Simulation summary

Q: What does r2SCAN-D4//ωB97X-D3(BJ) give for gaseous Te(NEt2)(OH) (name: (diethylamido)(hydroxo)tellurium) (remark: not checked against measurements; the ion is at best metastable)?
A: The first adiabatic ionization energy is 7.08 eV.

Task: estimate the ωB97M-V//ωB97X-D3(BJ) result for gaseous LaH(NEtMe) (name: (ethylmethylamido)hydridolanthanum) (remark: not checked against measurements).
Answer: ionization energy (adiabatic, cation rearranged) 4.89 eV

Task: estimate the r2SCAN-D4//ωB97X-D3(BJ) result for gaseous SbCl2(OiPr) (name: dichloro(isopropoxo)antimony) (remark: not checked against measurements; the ion is at best metastable).
Answer: first adiabatic ionization energy 9.24 eV

Task: estimate the PBE0-D3(BJ)//ωB97X-D3(BJ) result for gaseous La(OH)(OiPr)2 (name: hydroxodiisopropoxolanthanum) (remark: not checked against measurements).
Answer: first adiabatic ionization energy 8.00 eV, vertical electron affinity 0.41 eV, adiabatic EA 0.47 eV and anion VDE 0.62 eV

Q: What does B2GP-PLYP-D3(BJ)//ωB97X-D3(BJ) give for gaseous Ti(OMe)4(NHMe2) (name: (dimethylamine)tetramethoxotitanium) (remark: not checked against measurements; DFT may falsely share the charge between the ion's pieces)?
A: The adiabatic ionisation energy (cation relaxes to weakly associated fragments) is 7.46 eV.

Task: estimate the r2SCAN-D4//ωB97X-D3(BJ) result for gaseous Co(SiH3)(CO)3 (name: tricarbonyl(silyl)cobalt) (remark: not checked against measurements; the double hybrid and the other functionals disagree).
Answer: ionization energy (adiabatic, cation rearranged) 7.99 eV, AEA with rearrangement upon electron attachment 2.35 eV and vertical electron detachment energy of the rearranged anion 2.89 eV

Q: What does CCSD(T)//ωB97X-D3(BJ) give for gaseous CoF(CO)3 (name: tricarbonylfluorocobalt) (remark: not checked against measurements; a large triples correction; a ground state's spin is unsure)?
A: The first adiabatic ionization energy is 8.33 eV.

Q: What does PBE0-D3(BJ)//ωB97X-D3(BJ) give for gaseous NiMe2(cod) (name: (1,5-cyclooctadiene)dimethylnickel) (remark: not checked against measurements)?
A: The ionization energy (adiabatic, cation rearranged) is 4.92 eV and the anion VDE is 1.90 eV.

Task: estimate the PBE0-D3(BJ)//ωB97X-D3(BJ) result for gaseous VCl3(NiPr2) (name: trichloro(diisopropylamido)vanadium) (remark: not checked against measurements; the double hybrid and the other functionals disagree; the ion is at best metastable).
Answer: first adiabatic ionization energy 8.05 eV

Task: estimate the r2SCAN-D4//ωB97X-D3(BJ) result for gaseous GaCl2(NiPr2) (name: dichloro(diisopropylamido)gallium) (remark: not checked against measurements; the ion is at best metastable).
Answer: first adiabatic ionization energy 7.61 eV

Task: estimate the B2GP-PLYP-D3(BJ)//ωB97X-D3(BJ) result for gaseous Cu(nacnac)(OH2) (name: aqua(N,N'-dimethyl-2,4-pentanediiminato)copper) (remark: not checked against measurements; spin-contaminated; a structure keeps a stray imaginary mode).
Answer: first adiabatic ionization energy 6.23 eV

Q: What does ωB97M-V//ωB97X-D3(BJ) give for gaseous Co(C4H6) (name: (butadiene)cobalt) (remark: not checked against measurements; a ground state's spin is unsure)?
A: The first adiabatic ionization energy is 6.12 eV.

Q: What does CCSD(T)//ωB97X-D3(BJ) give for gaseous InBr3(SMe2) (name: tribromo(dimethyl sulfide)indium) (remark: not checked against measurements; DFT may falsely share the charge between the ion's pieces)?
A: The adiabatic ionisation energy (cation relaxes to weakly associated fragments) is 9.16 eV.

Q: What does ωB97M-V//ωB97X-D3(BJ) give for gaseous LaCp(SH) (name: (cyclopentadienyl)(sulfanyl)lanthanum) (remark: not checked against measurements)?
A: The first adiabatic ionization energy is 4.94 eV.

Task: estimate the r2SCAN-D4//ωB97X-D3(BJ) result for gaseous CHI3 (name: triiodomethane) (remark: not checked against measurements; this method's vertical and adiabatic electronic energies are in an impossible order, so at least one is poor).
Answer: ionization energy (adiabatic, cation rearranged) 8.86 eV

Task: estimate the PBE0-D3(BJ)//ωB97X-D3(BJ) result for gaseous CoF(iPr-amd) (name: (N,N'-diisopropylacetamidinato)fluorocobalt) (remark: not checked against measurements; a ground state's spin is unsure).
Answer: first adiabatic ionization energy 7.42 eV

Task: estimate the PBE0-D3(BJ)//ωB97X-D3(BJ) result for gaseous Ta(CH2SiMe3)Cl4 (name: tetrachloro(trimethylsilylmethyl)tantalum) (remark: not checked against measurements; the ion is at best metastable).
Answer: first adiabatic ionization energy 8.93 eV

Q: What does r2SCAN-D4//ωB97X-D3(BJ) give for gaseous BMe2(NC4H8) (name: dimethyl(pyrrolidino)borane) (remark: not checked against measurements)?
A: The first adiabatic ionization energy is 7.86 eV.